{"compound": "InGaZnO4 in a low-density amorphous state at 4.75 g/cm³", "system": "O atom (bonded to 2 In and 1 Zn; 2.90 Å from the defect) at an O vacancy holding one H (charge +1; as H on metal; the missing O was bonded to 2 In, 1 Ga and 1 Zn; nearest metals Zn at 2.1 Å, Ga at 2.2 Å, In at 2.6 Å, In at 2.7 Å and Ga at 3.3 Å)", "method": "r²SCAN", "remark": "not checked against measurements; a learned potential made the glass; without the cell's charged background, about 0.2 eV higher per unit of positive charge; with the core hole its sign may differ", "initial-state contribution to the O 1s binding energy shift from the average over O atoms in the defect-free film [eV]": -0.23, "initial-state ΔBE(O 1s) vs. the same atom without the defect [eV]": 0.35}